Simulation summary

compound; space group; theory; result
monoclinic PbLa₂TiO₆; P2₁/c; HSE06; computed direct band gap 3.118 eV
rhombohedral Sr₂AgSb; R-3m; PBEsol; formation enthalpy -0.69 eV/atom